At the PBEsol level, AgCu₉ [Cmmm, no. 65] shows a mean density of states in a window of roughly ±0.2 eV centred on EF of 0.304 states/eV per atom, a G_VRH of 54.78 GPa, a modulus of elasticity (Hill average) of 147.6 GPa, a Poisson's ratio νH in the Hill approximation of 0.347, a vL (polycrystal) of 4.960 km/s and a vt (polycrystal) of 2.402 km/s. According to PBEsol, Al₅PAs₄ [Imm2, no. 44] has a unit-cell parameter a of 3.990 Å, a unit cell dimension b of 19.94 Å, a cell parameter along the c axis of 5.633 Å, a density of 3.451 g/cm³, an average nearest-neighbor distance of 2.424 Å and an average nearest-neighbor distance around As (CN = 4) of 2.455 Å. According to r2SCAN+rVV10, a 2D sheet of Mo₂S₂SeTe [C2/m, no. 12] (3L) has a cleavage energy of 0.37 J/m². At the optB88-vdW level, the (10-10) surface of Zr3CuAl3Si2 [P-62m] (5.8 Å film) (remark: doubtful: it includes the strain energy of another functional's geometry) shows an E_surf of 1.87 J/m². At the HSE06 level, WSnS₃Se [Pmm2, no. 25] shows a mean density of states in a window of roughly ±0.4 eV centred on EF of 0.268 states/eV per atom. According to mBEEF, a copper-for-aluminum substitution (Cu_Al) (11-fold site) in delta-Pd₂Al₃ (5.56% Cu doping) has a mean density of states in a window of roughly ±0.4 eV centred on EF of 0.268 states/eV per atom. According to PBEsol, TaMoAs₄ [P2/m, no. 10] has a bulk modulus of 150 GPa. According to PBEsol, the (010) surface plane of TaCo₂B₄ [Immm, no. 71] (7.8 Å thin film) has an E_surf of 3.83 J/m². At the SevenNet-l3i5 (machine-learned potential) level, NbV2B6 [R-3m] shows a bulk modulus of 295 GPa. According to PBEsol, an indium-for-iridium substitution (In_Ir) (site 1 of 3) in La₂Ir₄NiGe₃ [P4̄m2, no. 115] (on 1 of 12 sublattice sites) has a substitution energy of 1.77 eV. According to PBEsol, the (100) surface plane of HoRu₂Ge₂ [I4/mmm, no. 139] (4.2 Å thin film) has a work function φ of 4.43 eV. At the r2SCAN level, the (100) surface plane of Nb₂S [C2/m, no. 12] (13.6 Å thin film) shows a mean density of states in a window of roughly ±0.2 eV centred on EF of 0.496 states/eV per atom. At the PBEsol level, the (100) surface plane of BaPd₂GeAs [I4/mmm, no. 139] (8.8 Å thin film) shows a mean density of states in a window of roughly ±0.2 eV centred on EF of 0.502 states/eV per atom. According to r2SCAN, a neutral gallium vacancy (V_Ga) (next to 2 Ga and 4 Zn) in Zn₃Ga₅ [R3̄m, no. 166] (supercell of 32 atoms) has an average outward movement of the atoms coordinating the defect site of -0.145 Å and a greatest distance moved by any host atom of 0.589 Å. According to r2SCAN, the (112̄0) surface plane of Ba₂PdAu₆Si [R3̄m, no. 166] (9.9 Å thin film) has an average nearest-neighbor distance of 2.654 Å, a film thickness measured between the outermost atomic centers of 9.287 Å and a smallest interatomic separation of 2.387 Å. According to HSE06, a neutral O vacancy (site 2 of 3) in Ba3Mn2CoO9 [R3m] (30-atom cell) has a net spin magnetization integrated over the cell of 2 μ_B and a maximum site-projected spin moment of 2.737 μ_B.